First-principles data

Task: estimate the r2SCAN+rVV10 result for amorphous Se0.49As0.29Si0.12Ge0.1 (remark: a learned potential made the glass).
Answer: mass density ρm 4.073 g/cm3, Young's modulus E 17.6 GPa, mean coordination number (MCN) 2.73, bond length averaged over all bonds 2.390 Å and formation energy -0.163 eV atom⁻¹

Task: estimate the a learned potential result for amorphous As24Ge24Se52.
Answer: ρ_mass 4.272 g/cm3, number of atoms per unit volume 33.64 atoms/nm³ and average CN 2.741

Q: What does r2SCAN give for amorphous Co72Fe18P10 (remark: a learned potential made the glass)?
A: The mass density ρm is 8.266 g/cm3, the mean coordination number (MCN) is 12.6, the bond length averaged over all bonds is 2.520 Å and the formation energy is -0.0145 eV atom⁻¹.

Task: estimate the r2SCAN+rVV10 result for amorphous Hf0.59Nb0.2La0.11Al0.1O1.99 (remark: a learned potential made the glass).
Answer: mass density ρm 7.490 g/cm3, Young's modulus E 124 GPa, ⟨CN_cation⟩ 6.20, bond length averaged over all bonds 2.115 Å and formation energy -3.51 eV atom⁻¹

Q: What does r2SCAN with HSE06's shift give for amorphous Sb0.39Se0.38Ge0.23 (remark: a learned potential made the glass)?
A: The n (λ = 1550 nm) is 4.447.

Q: What does r2SCAN with HSE06's shift give for amorphous Se0.73As0.27 (remark: a learned potential made the glass; this method failed a lab check: Tauc gap, between like materials)?
A: The calculated optical band gap (Tauc) is 1.56 eV.

Task: estimate the r2SCAN+rVV10 result for amorphous Se0.48Sb0.4Te0.12 (remark: a learned potential made the glass).
Answer: mass density ρm 5.347 g/cm3, Young's modulus E 19.5 GPa, mean coordination number (MCN) 2.61, bond length averaged over all bonds 2.704 Å and formation energy -0.157 eV atom⁻¹

Task: estimate the r2SCAN with HSE06's shift result for amorphous Hf0.37La0.31Al0.25Si0.07O1.72 (remark: a learned potential made the glass).
Answer: calculated optical band gap (Tauc) 5.82 eV and n (λ = 633 nm) 1.931

Task: estimate the r2SCAN+rVV10 result for amorphous silicon-carbon-nitrogen-hydrogen (27 at.% Si, 20 at.% C, 25 at.% N and 28 at.% H, 2.561 g/cm3) (remark: a learned potential made the glass).
Answer: Young's modulus E 196 GPa, mean coordination number (MCN) 3.61, bond length averaged over all bonds 1.764 Å, formation energy -0.437 eV atom⁻¹ and pressure P 2.2 GPa

Q: What does r2SCAN+rVV10 give for amorphous Te0.45As0.4Ge0.15 (remark: a learned potential made the glass)?
A: The mass density ρm is 5.232 g/cm3, the Young's modulus E is 23.8 GPa, the mean coordination number (MCN) is 2.72, the bond length averaged over all bonds is 2.594 Å and the formation energy is 0.0911 eV atom⁻¹.

Task: estimate the r2SCAN result for amorphous Se0.51Si0.29As0.2 (remark: a learned potential made the glass).
Answer: low-frequency dielectric constant 7.40

Task: estimate the r2SCAN+rVV10 result for amorphous Ti72Nb28 oxide (remark: a learned potential made the glass).
Answer: mass density ρm 4.088 g/cm3, Young's modulus E 102 GPa, ⟨CN_cation⟩ 5.58, bond length averaged over all bonds 1.941 Å and formation energy -3.14 eV atom⁻¹